DFT results

ωB97M-V/SMD//B3LYP-D4 with no outer waters gives the aqueous conversion of [NbO(HPO4)(OH)2(H2O)]⁻ (distorted octahedral, singlet, ligand bound by 2 phosphoryl O, protonated at phosphoryl O) to [NbO(H2PO4)(OH)3(H2O)]⁻ (octahedral, singlet, ligand bound by 1 phosphoryl O, protonated at phosphoryl O ×2) (balanced by liquid water; ligand, in any protonation state: phosphate) (remark: not checked against measurements) a ΔG°(25 °C) of 19.5 kJ mol⁻¹.
r2SCAN-D4/SMD//B3LYP-D4 with no outer waters predicts that the aqueous conversion of [TiO(C3H2O4)(H2O)3] (distorted octahedral, singlet, ligand bound by 2 carboxyl O) to [Ti(C3H2O4)(OH)2(H2O)2] (octahedral, singlet, ligand bound by 2 carboxyl O) (balanced by liquid water; ligand, in any protonation state: malonate) (remark: not checked against measurements) has a ΔG°(25 °C) of -12.9 kJ mol⁻¹.
r2SCAN-D4/SMD//B3LYP-D4 with no outer waters predicts that the aqueous conversion of [Ce(H3SiO4)(OH)(H2O)6]⁺ (square antiprismatic, doublet, ligand bound by 1 O, protonated at O ×3) to [Ce(H3SiO4)(OH)(H2O)4]⁺ (octahedral, doublet, ligand bound by 1 O, protonated at O ×3) (balanced by liquid water; ligand, in any protonation state: silicate) (remark: not checked against measurements; Ce's f orbital was held fixed, which can move it by several kJ/mol) has a ΔG°(25 °C) of 13.0 kJ mol⁻¹.
PBE0-D3(BJ)/SMD//B3LYP-D4 with no outer waters gives the aqueous conversion of [Fe(C2H6O7P2)(OH)(H2O)3] (octahedral, sextet, ligand bound by 2 phosphoryl O, protonated at alcohol O and phosphoryl O ×2) to [Fe(C2H6O7P2)(OH)(H2O)2] (octahedral, sextet, ligand bound by 1 alcohol OH and 2 phosphoryl O, protonated at coordinated alcohol O and phosphoryl O ×2) (balanced by liquid water; ligand, in any protonation state: 1-hydroxyethane-1,1-diphosphonate) (remark: not checked against measurements) a ΔG°(25 °C) of 1.5 kJ mol⁻¹.
ωB97M-V/SMD//B3LYP-D4 with no outer waters gives the aqueous conversion of [Ru(C2H6O2)(H2O)4]³⁺ (octahedral, doublet, ligand bound by 2 alcohol OH, protonated at coordinated alcohol O ×2) to [Ru(C2H6O2)(H2O)5]³⁺ (octahedral, doublet, ligand bound by 1 alcohol OH, protonated at alcohol O and coordinated alcohol O) (balanced by liquid water; ligand, in any protonation state: ethylene glycol) (remark: not checked against measurements) a ΔG°(25 °C) of -0.7 kJ mol⁻¹.
ωB97M-V/SMD//B3LYP-D4 with no outer waters predicts that the aqueous conversion of [Cd(C6H4N3)(H2O)5]⁺ (octahedral, singlet, ligand bound by 1 ring N) to [Cd(C6H4N3)(H2O)4]⁺ (trigonal bipyramidal, singlet, ligand bound by 1 ring N) (balanced by liquid water; ligand, in any protonation state: benzotriazole) (remark: not checked against measurements) has a ΔG°(25 °C) of 7.5 kJ mol⁻¹.
PBE0-D3(BJ)/SMD//B3LYP-D4 with no outer waters gives the aqueous conversion of [MoO2(H3SiO4)(OH)(H2O)2] (distorted octahedral, singlet, ligand bound by 1 O, protonated at O ×3) to [MoO2(H3SiO4)(OH)] (tetrahedral, singlet, ligand bound by 1 O, protonated at O ×3) (balanced by liquid water; ligand, in any protonation state: silicate) (remark: not checked against measurements) a ΔG°(25 °C) of -17.7 kJ mol⁻¹.
LC-ωPBE-D3(BJ)/SMD//B3LYP-D4 with no outer waters predicts that the conversion of singlet octahedral [ZrCl₂(OH)₃(H₂O)]⁻ to singlet trigonal bipyramidal [ZrCl₂(OH)₃]⁻ in aqueous solution (stoichiometry completed with H₂O(l)) (remark: not checked against measurements) has a ΔG°(25 °C) of 13.5 kJ mol⁻¹.
ωB97M-V/SMD//B3LYP-D4 with no outer waters predicts that the aqueous conversion of [Ga(C3H2O4)(OH)(H2O)3] (octahedral, singlet, ligand bound by 2 carboxyl O) to [Ga(C3H2O4)(OH)(H2O)2] (trigonal bipyramidal, singlet, ligand bound by 2 carboxyl O) (balanced by liquid water; ligand, in any protonation state: malonate) (remark: not checked against measurements) has a ΔG°(25 °C) of 4.9 kJ mol⁻¹.
ωB97M-V/SMD//B3LYP-D4 with no outer waters predicts that the aqueous conversion of [Cu(C7H5O2)(H2O)2] (T-shaped, singlet, ligand bound by 1 carboxyl O) to [Cu(C7H5O2)(H2O)3] (seesaw, singlet, ligand bound by 1 carboxyl O) (balanced by liquid water; ligand, in any protonation state: benzoate) (remark: not checked against measurements) has a ΔG°(25 °C) of 7.2 kJ mol⁻¹.
PBE0-D3(BJ)/SMD//B3LYP-D4 with no outer waters gives the aqueous conversion of [YF5(H2O)]²⁻ (octahedral, singlet) to [YF5(H2O)2]²⁻ (pentagonal bipyramidal, singlet) (stoichiometry completed with H₂O(l)) (remark: not checked against measurements) a ΔG°(25 °C) of 16.1 kJ mol⁻¹.
PBE0-D3(BJ)/SMD//B3LYP-D4 with no outer waters gives the aqueous conversion of [Te(C6H5O7)(OH)4]⁻ (octahedral, singlet, ligand bound by 1 alcohol O and 1 carboxyl O, protonated at carboxyl O) to [TeO(C6H5O7)(OH)2]⁻ (octahedral, singlet, ligand bound by 1 alcohol O and 2 carboxyl O, protonated at carboxyl O) (balanced by liquid water; ligand, in any protonation state: citrate) (remark: not checked against measurements) a ΔG°(25 °C) of -3.5 kJ mol⁻¹.
r2SCAN-D4/SMD//B3LYP-D4 with no outer waters predicts that the aqueous conversion of [SiF2(OH)2] (tetrahedral, singlet) to [SiF2(OH)2(H2O)] (trigonal bipyramidal, singlet) (stoichiometry completed with H₂O(l)) (remark: not checked against measurements) has a ΔG°(25 °C) of 24.2 kJ mol⁻¹.
ωB97M-V/SMD//B3LYP-D4 with no outer waters gives the aqueous conversion of [BiCl(H2O)7]²⁺ (dodecahedral, singlet) to [BiCl(H2O)5]²⁺ (pentagonal pyramidal, singlet) (stoichiometry completed with H₂O(l)) (remark: not checked against measurements) a ΔG°(25 °C) of 9.3 kJ mol⁻¹.
LC-ωPBE-D3(BJ)/SMD//B3LYP-D4 with no outer waters predicts that the aqueous conversion of [Fe(C2H4NO2)(H2O)4]⁺ (octahedral, quintet, ligand bound by 1 amine N and 1 carboxyl O) to [Fe(C2H4NO2)(H2O)3]⁺ (trigonal bipyramidal, quintet, ligand bound by 1 amine N and 1 carboxyl O) (balanced by liquid water; ligand, in any protonation state: glycinate) (remark: not checked against measurements) has a ΔG°(25 °C) of 8.8 kJ mol⁻¹.
LC-ωPBE-D3(BJ)/SMD//B3LYP-D4 with no outer waters predicts that the aqueous conversion of [Sb(C4H3O6)(OH)]⁻ (distorted trigonal pyramidal, singlet, ligand bound by 1 alcohol O and 1 carboxyl O, protonated at alcohol O) to [Sb(C4H3O6)(OH)(H2O)]⁻ (seesaw, singlet, ligand bound by 1 alcohol O and 1 carboxyl O, protonated at alcohol O) (balanced by liquid water; ligand, in any protonation state: L-tartrate) (remark: not checked against measurements) has a ΔG°(25 °C) of 9.4 kJ mol⁻¹.
PBE0-D3(BJ)/SMD//B3LYP-D4 with no outer waters gives the aqueous conversion of [TiO(C2F3O2)(OH)(H2O)3] (distorted octahedral, singlet, ligand bound by 1 carboxyl O) to [Ti(C2F3O2)(OH)3(H2O)2] (octahedral, singlet, ligand bound by 1 carboxyl O) (balanced by liquid water; ligand, in any protonation state: trifluoroacetate) (remark: not checked against measurements) a ΔG°(25 °C) of -13.2 kJ mol⁻¹.
LC-ωPBE-D3(BJ)/SMD//B3LYP-D4 with no outer waters predicts that the aqueous conversion of [Hf(C2H5NO2)(OH)4(H2O)] (distorted octahedral, singlet, ligand bound by 1 carboxyl O, protonated at amine N) to [Hf(C2H4NO2)(OH)3(H2O)2] (pentagonal bipyramidal, singlet, ligand bound by 1 amine N and 1 carboxyl O) (balanced by liquid water; ligand, in any protonation state: glycinate) (remark: not checked against measurements) has a ΔG°(25 °C) of 6.2 kJ mol⁻¹.
PBE0-D3(BJ)/SMD//B3LYP-D4 with no outer waters predicts that the aqueous conversion of [RuF5(H2O)]²⁻ (octahedral, doublet) to [RuF5]²⁻ (square pyramidal, quartet) (stoichiometry completed with H₂O(l)) (remark: not checked against measurements) has a ΔG°(25 °C) of 26.1 kJ mol⁻¹.
PBE0-D3(BJ)/SMD//B3LYP-D4 with no outer waters gives the aqueous conversion of [CoCl5(H2O)]²⁻ (octahedral, singlet) to [CoCl5]²⁻ (trigonal bipyramidal, quintet) (stoichiometry completed with H₂O(l)) (remark: not checked against measurements; a closed shell was kept, though an open one is lower; a species may have a lower form) a ΔG°(25 °C) of -57.6 kJ mol⁻¹.
ωB97M-V/SMD//B3LYP-D4 with no outer waters predicts that the aqueous conversion of [Mn(C3H4N2)(H2O)5]²⁺ (octahedral, sextet, ligand bound by 1 ring N, protonated at ring N) to [Mn(C3H4N2)(H2O)4]²⁺ (trigonal bipyramidal, sextet, ligand bound by 1 ring N, protonated at ring N) (balanced by liquid water; ligand, in any protonation state: pyrazole) (remark: not checked against measurements) has a ΔG°(25 °C) of 18.9 kJ mol⁻¹.
ωB97M-V/SMD//B3LYP-D4 with no outer waters predicts that the aqueous conversion of [Zn(NCS)(H2O)5]⁺ (octahedral, singlet, ligand bound by 1 N) to [Zn(NCS)(H2O)4]⁺ (trigonal bipyramidal, singlet, ligand bound by 1 N) (balanced by liquid water; ligand, in any protonation state: thiocyanate) (remark: not checked against measurements) has a ΔG°(25 °C) of 3.5 kJ mol⁻¹.
ωB97M-V/SMD//B3LYP-D4 with 12 explicit outer waters and a learned potential's vibrations predicts that the aqueous conversion of [Y(NH3)(H2O)7]³⁺ (square antiprismatic, singlet) to [Y(NH3)(H2O)8]³⁺ (capped square antiprismatic, singlet) (stoichiometry completed with H₂O(l)) (remark: not checked against measurements; unsure by about 10 kJ/mol) has a ΔG°(25 °C) of 15.0 kJ mol⁻¹.
PBE0-D3(BJ)/SMD//B3LYP-D4 with no outer waters predicts that the aqueous conversion of [Zn(C5H8NO2)(H2O)4]⁺ (octahedral, singlet, ligand bound by 1 amine N and 1 carboxyl O) to [Zn(C5H8NO2)(H2O)2]⁺ (tetrahedral, singlet, ligand bound by 1 amine N and 1 carboxyl O) (balanced by liquid water; ligand, in any protonation state: L-prolinate) (remark: not checked against measurements) has a ΔG°(25 °C) of 10.9 kJ mol⁻¹.